Computed values

α-GaN, Sc–Si complex (Sc_Ga–Si_Ga), charge +1, C1 symmetry, local vibrational mode: the 6th highest of 7, in a phonon gap
functional: DFT-r2SCAN
remark: its lab check passed, but had no case like this
isotope shift of the harmonic wavenumber (³⁰Si in place of ²⁸Si at the defect's Si): -5.6 cm-1

zincblende GaAs, Ga–Li complex (Ga_As–Li_i), charge 0, Cs but nearly C3v symmetry, local vibrational mode: the 3rd highest of 4
functional: DFT-r2SCAN
remark: a nearby empty level may soften the modes too much
isotope shift of the harmonic wavenumber (⁶Li in place of ⁷Li at the defect's Li): 24.9 cm-1

zincblende GaP, N–Si complex (N_P–Si_Ga), charge -1, Cs symmetry, local vibrational mode: the highest of 8, shared by the defect's N and Si
functional: DFT-r2SCAN
isotope shift of the harmonic wavenumber (³⁰Si in place of ²⁸Si at the defect's Si): -6.3 cm-1
isotope shift of the harmonic wavenumber (¹⁵N in place of ¹⁴N at the defect's N): -20.9 cm-1

wurtzite ZnO [P63mc], Mg on Zn's site next to Si on Zn's site, charge +2, Cs symmetry, local vibrational mode: the 5th highest of 9 found about its light atoms
functional: DFT-r2SCAN
remark: its lab check passed, but had no case like this; further local modes may be missing; may lie within the host's longitudinal optical band
isotope shift of the harmonic wavenumber (²⁶Mg in place of ²⁴Mg at the defect's Mg): -5.8 cm-1

hafnium zirconium oxide (HfZrO4) [Pc], La–H complex (La_Zr–H_i), polar orthorhombic phase, Hf and Zr in alternate (001) planes, charge 0, C1 symmetry, local vibrational mode: the 2nd highest of 2, a bend or wag of H across its bond to O
functional: DFT-r2SCAN
isotope shift of the harmonic wavenumber (¹⁸O in place of ¹⁶O at an O 0.97 Å from the defect's H): -2.1 cm-1

MgO [Fm-3m], Al on Mg's site next to interstitial H, charge 0, Cs symmetry, local vibrational mode: the 4th highest of 4, mainly a stretch of O-Al
functional: DFT-r2SCAN
remark: its lab check passed, but had no case like this; may lie within the host's longitudinal optical band
isotope shift of the harmonic wavenumber (¹⁸O in place of ¹⁶O at an O 1.79 Å from the defect's Al): -10.5 cm-1

2H-AlN, Ge–N complex (Ge_Al–N_i), charge -2, Cs symmetry, local vibrational mode: the 2nd highest of 2
functional: DFT-r2SCAN
remark: may lie within the host's longitudinal optical band
isotope shift of the harmonic wavenumber (¹⁵N in place of ¹⁴N at the defect's N): -12.9 cm-1

bixbyite In2O3, N–Si complex (N_O–Si_In), charge +4, C1 symmetry, local vibrational mode: the 2nd highest of 6 found about its light atoms, mainly a stretch of O-Si
functional: DFT-r2SCAN
remark: its lab check passed, but had no case like this; the defect has a further local mode, which wasn't calculated
isotope shift of the harmonic wavenumber (³⁰Si in place of ²⁸Si at the defect's Si): -13.5 cm-1
isotope shift of the harmonic wavenumber (¹⁸O in place of ¹⁶O at an O 1.61 Å from the defect's Si): -23.9 cm-1

4H-SiC, C antisite on the Si site complexed with vanadium on the Si site, 4H polytype, charge 0, C1 symmetry, local vibrational mode: the 6th highest of 6, mostly of atoms other than the defect's C, in a phonon gap
functional: DFT-r2SCAN
remark: its lab check passed, but had no case like this
isotope shift of the harmonic wavenumber (¹³C in place of ¹²C at the defect's C): -0.8 cm-1

rutile GeO2 [P42/mnm], F on O's site next to N on O's site, charge 0, C2v symmetry, local vibrational mode: the highest of 2
functional: DFT-r2SCAN
remark: its lab check passed, but had no case like this; may lie within the host's longitudinal optical band
isotope shift of the harmonic wavenumber (¹⁵N in place of ¹⁴N at the defect's N): -24.7 cm-1

CuAu-I ordered InGaAs2 [P-4m2], Si on In's site next to interstitial H, In and Ga in alternate (001) planes (the real alloy is mostly random), charge 0, Cs symmetry, local vibrational mode: the 5th highest of 5
functional: DFT-r2SCAN
isotope shift of the harmonic wavenumber (³⁰Si in place of ²⁸Si at the defect's Si): -10.4 cm-1

cubic Y2O3, Si–vacancy complex (Si_Y–V_O), charge -3, C1 symmetry, local vibrational mode: the only one, mainly a stretch of O-Si
functional: DFT-r2SCAN
remark: its lab check passed, but had no case like this
isotope shift of the harmonic wavenumber (³⁰Si in place of ²⁸Si at the defect's Si): -4.5 cm-1
isotope shift of the harmonic wavenumber (¹⁸O in place of ¹⁶O at an O 1.77 Å from the defect's Si): -27.2 cm-1

2H-MoS2 [P63/mmc], N–W complex (N_S–W_Mo), 2H polytype, at the measured lattice, charge 0, Cs symmetry, local vibrational mode: the 3rd highest of 3
functional: DFT-r2SCAN
isotope shift of the harmonic wavenumber (¹⁵N in place of ¹⁴N at the defect's N): -17.4 cm-1